DFT results

ωB97X-D3(BJ) gives the transition state of the gas-phase silylation Ir(C2H4)2Cp + SiH4 → Ir(C2H4)2(SiH3) + CpH (singlet path, step 1 of 2) a d(H–C) for the bond formed by the reaction of 2.61 Å and a Mayer bond order for the hydrogen–carbon bond established in the course of the reaction of 0.00.
ωB97X-D3(BJ) predicts that the transition state of the gas-phase protolysis ScCp3 + HI → ScCp2I + CpH (singlet path) has a r_H–C (forming bond) of 1.90 Å and a Mayer bond order of the forming H-C bond of 0.14.
ωB97X-D3(BJ) predicts that the gas-phase silylation WH2Cp2 + SiH4 → WH2(SiH3)Cp + CpH has an interatomic distance R(H-C) of the newly created bond in the second product of 1.11 Å and a Mayer bond order between the newly bonded H and C atoms in the second product of 0.92.
ωB97X-D3(BJ) gives the transition state of the gas-phase protolysis Rh(cod)Cp + HCl → Rh(cod)Cl + CpH (singlet path; cod: 1,5-cyclooctadiene) a r_H–C (forming bond) of 1.22 Å and a Mayer bond order of the forming H-C bond of 0.64.